According to PBEsol on HSE06 geometries, the (Ge_Si + O_C) complex in 4H-carborundum (4H host, C-sublattice h site and Si-sublattice k site, +1 charge state, spin-1/2, near-Cs symmetry) has a N↑ − N↓ summed over all C atoms of 0.26 electrons, a N↑ − N↓ summed over all Ge atoms of 0.36 electrons, a N↑ − N↓ summed over all O atoms of 0.11 electrons and a N↑ − N↓ summed over all Si atoms of 0.27 electrons.
According to HSE, Ni_C in cubic diamond (carbon) (-2 charge state, spin-1, near-C_3v symmetry) has a N↑ − N↓ summed over all C atoms of 0.80 electrons and a N↑ − N↓ summed over all Ni atoms of 1.20 electrons.
According to DD-PBE0 on HSE06 geometries, the (C_O + Sc_Hf) complex in polar orthorhombic hafnium dioxide (space group Pca2_1) (0 charge state, spin-1/2, at the O site with 3 Hf neighbors at an average distance of 2.10 Å, near-C1 symmetry) (remark: this charge is never the stable one; the electron may be partly the host's own) has a N↑ − N↓ summed over all C atoms of 0.61 electrons, a N↑ − N↓ summed over all Hf atoms of 0.13 electrons, a N↑ − N↓ summed over all O atoms of 0.24 electrons and a N↑ − N↓ summed over all Sc atoms of 0.02 electrons.